DFT results

Task: estimate the DFT (PBEsol) result for Li substituting for Ga (next to 8 Ga and 1 Ge) in Ga8Ge (C2/m) (1 in 24).
Answer: density of states within about 0.4 eV of the Fermi energy 0.408 states/eV per atom

Q: What does AM05 give for a Li-on-Mn substitution in TiVWMn (F$\bar{4}$3m, cubic) (1 out of 8)?
A: The density of states within about 0.4 eV of the Fermi energy is 1.170 states/eV per atom.

Q: What does DFT (PBEsol) give for W$_{5}$Mo$_{2}$ (R$\bar{3}$m, rhombohedral)?
A: The density of states within about 0.4 eV of the Fermi energy is 0.529 states/eV per atom.

Task: estimate the GAM result for a Li-on-Ag substitution (12-fold site) in YAg$_{8}$Al$_{4}$ (C2/m, monoclinic) (1 out of 16).
Answer: density of states within about 0.4 eV of the Fermi energy 0.325 states/eV per atom

Q: What does DFT (PBEsol) give for neutral Mg on the Y site in D019 Mg$_{3}$Y (P6$_{3}$/mmc, hexagonal) (24-atom simulation cell)?
A: The density of states within about 0.4 eV of the Fermi energy is 0.725 states/eV per atom.

Q: What does DFT (PBEsol) give for a neutral C-site vacancy (site 2 of 2) in Zr$_{4}$C$_{3}$O (Cmmm, orthorhombic) (32-atom simulation cell)?
A: The density of states within about 0.4 eV of the Fermi energy is 0.273 states/eV per atom.

Q: What does rVV10 give for a neutral Li interstitial in Pt5S3Se6Te (P3m1) (45-atom cell)?
A: The density of states within about 0.4 eV of the Fermi energy is 0.321 states/eV per atom.

Task: estimate the HSE06 hybrid DFT result for HfTaNb$_{6}$ (Amm2, orthorhombic).
Answer: density of states within about 0.4 eV of the Fermi energy 1.115 states/eV per atom

Q: What does r2SCAN meta-GGA give for Zr$_{2}$Pd$_{2}$Ag$_{2}$InAl (P$\bar{4}$m2, tetragonal)?
A: The density of states within about 0.4 eV of the Fermi energy is 0.399 states/eV per atom.

Q: What does DFT-LDA give for Ca$_{3}$SnGe$_{5}$P$_{6}$ (Cm, monoclinic)?
A: The density of states within about 0.4 eV of the Fermi energy is 0.119 states/eV per atom.

Task: estimate the r²SCAN+SOC result for a W-on-Ta substitution in γ′-TaCo$_{3}$ (12.5% W substitution).
Answer: density of states within about 0.4 eV of the Fermi energy 0.787 states/eV per atom

Q: What does HSE06 hybrid DFT give for an As-on-Sb substitution in Au$_{3}$Sb$_{2}$ (R$\bar{3}$m, rhombohedral) (1 out of 14)?
A: The density of states within about 0.4 eV of the Fermi energy is 0.380 states/eV per atom.

Task: estimate the DFT (PBEsol) result for a Pb-on-Sn substitution in K$_{2}$NbSnO$_{6}$ (Fm$\bar{3}$m, cubic) (1 out of 4).
Answer: density of states within about 0.4 eV of the Fermi energy 0.517 states/eV per atom

Task: estimate the r²SCAN+rVV10 result for an Al-on-Mg substitution (11-fold site) in Mg$_{4}$Ag$_{2}$Cu (R$\bar{3}$m, rhombohedral) (1 out of 16).
Answer: density of states within about 0.4 eV of the Fermi energy 0.299 states/eV per atom

Q: What does rMS-RPBEl give for neutral In on the Bi site in Ti$_{5}$InBi$_{2}$ (C2/c, monoclinic) (32-atom simulation cell)?
A: The density of states within about 0.4 eV of the Fermi energy is 0.966 states/eV per atom.

Q: What does r²SCAN-L give for Al$_{12}$Co$_{2}$Ni (C2/m, monoclinic)?
A: The density of states within about 0.4 eV of the Fermi energy is 0.379 states/eV per atom.

Task: estimate the DFT (PBEsol) result for TiRu6Al5 (Cmmm).
Answer: density of states within about 0.4 eV of the Fermi energy 0.727 states/eV per atom, G$_{VRH}$ 109.6 GPa, Young's modulus (Voigt–Reuss–Hill average) 282.4 GPa, VRH Poisson's ratio 0.288, polycrystalline longitudinal elastic wave velocity v$_{l}$ 6.712 km/s and aggregate shear-wave velocity V$_{S}$ 3.659 km/s

Task: estimate the SCAN result for Cr3Si-type Mo$_{3}$Al.
Answer: density of states within about 0.4 eV of the Fermi energy 0.432 states/eV per atom

Q: What does HSE06 hybrid DFT give for neutral Sc on the Ti site in Sc$_{3}$Ti$_{2}$TaN$_{6}$ (C2/m, monoclinic) (36-atom simulation cell)?
A: The density of states within about 0.4 eV of the Fermi energy is 0.236 states/eV per atom.

Q: What does r2SCAN meta-GGA give for TaIrCu4 (F-43m)?
A: The density of states within about 0.4 eV of the Fermi energy is 0.331 states/eV per atom.

Task: estimate the BEEF-vdW result for HfZr$_{3}$C$_{2}$S$_{2}$ (P3m1, trigonal).
Answer: density of states within about 0.4 eV of the Fermi energy 0.237 states/eV per atom

Task: estimate the r2SCAN meta-GGA result for Mn$_{2}$IrCo$_{2}$PdGa$_{2}$ (P$\bar{4}$m2, tetragonal).
Answer: density of states within about 0.4 eV of the Fermi energy 0.415 states/eV per atom, DOS spin polarization near E$_{F}$ 13.59 % and largest atomic spin magnetic moment 3.568 μB

Task: estimate the vdW-DF2 result for a neutral Si-on-Sn antisite (next to 4 Sn) in SiSn (P2/m) (24-atom cell).
Answer: density of states within about 0.4 eV of the Fermi energy 0.128 states/eV per atom

Task: estimate the DFT (PBEsol) result for Cu substituting for Pt in Co2Pt (P-3m1) (11.1% Cu).
Answer: density of states within about 0.4 eV of the Fermi energy 0.953 states/eV per atom, DOS spin polarization near E$_{F}$ -60.16 %, net spin magnetization integrated over the cell 33.58 μB and largest atomic spin magnetic moment 1.846 μB